DFT results

formula; case; theory; remark; result
monoclinic P21/c HfO2 with 3.12% cation-site Ba doping and 1.56% of O sites vacant for charge compensation; polar-phase (111) in-plane lattice, ε_∥ = +2%, this phase in its lowest-energy epitaxial orientation, single quasirandom Hf31BaO63 supercell; r2SCAN; not checked against measurements; "mean static relative permittivity at constant strain 18.9; static κ normal to the film at fixed strain, with the long axis about 55° and the 2-fold axis about 55° off the film normal and the normal in the obtuse angle 20.1; one third of the trace of the optical dielectric tensor 4.66; minimum principal static dielectric constant (clamped, constant strain) 15.6; intermediate principal static dielectric constant at constant strain 20.3; largest eigenvalue of the static dielectric tensor at fixed strain 20.7"
perovskite CaTiO3:Zr (3 Zr_Ti per 8 f.u.); one quasi-random atomic arrangement, lattice vectors frozen at their stress-free values, symmetry P1, pseudo-cubic axes a, b, c from shortest to longest, one domain at 0 K; LDA; "the same calculation in r2SCAN+rVV10 missed its lab check; the cell is polar, so this may be a frozen ferroelectric's response; r2SCAN+rVV10 overestimates undoped CaTiO3's permittivity"; "average static dielectric constant 76.3; static relative permittivity along the a axis 88.5; ε_b(0) 92.3; static relative permittivity along the c axis 48.2"
monoclinic (P21/c) Hf0.5Zr0.5O2 with Ce on 6.25% of the cation sites; clamped to the polar phase's (111) plane at +2% biaxial strain, in its own lowest orientation, one quasi-random Hf15Zr15Ce2O64 cell; PBEsol; not checked against measurements; "mean static relative permittivity at constant strain 21.8; static κ normal to the film at fixed strain, with the long axis about 55° and the 2-fold axis about 55° off the film normal and the normal in the obtuse angle 22.5; one third of the trace of the optical dielectric tensor 5.46; minimum principal static dielectric constant (clamped, constant strain) 18.4; intermediate principal static dielectric constant at constant strain 22.9; largest eigenvalue of the static dielectric tensor at fixed strain 24.1"
monoclinic P21/c ZrO2 with 6.25% cation-site Ba doping and 3.12% of O sites vacant for charge compensation; σ = 0, single SQS configuration, Zr30Ba2O62; HSE06; -; "mean static relative permittivity at constant strain 20.3; minimum principal static dielectric constant (clamped, constant strain) 17.4; intermediate principal static dielectric constant at constant strain 21.7; largest eigenvalue of the static dielectric tensor at fixed strain 21.8"